Simulation summary

According to r2SCAN, AlHoTi$_{2}$ in Cmcm, #63 (remark: 4f moments left out) has a maximum atomic magnetic moment μ$_{max}$ of 1.03 Bohr magnetons, a magnetization of 0.00 T, a magnitude of the spin polarization at the Fermi level of 0.00 % and an energy of the lowest non-ferromagnetic order relative to the ferromagnetic state of -22 meV per magnetic atom. At the r2SCAN level, Sr3TaO5 in P3 (remark: the magnetic order is undecided) shows a maximum atomic magnetic moment μ$_{max}$ of 0.07 Bohr magnetons, a magnetization of 0.03 T and a magnitude of the spin polarization at the Fermi level of 85 %.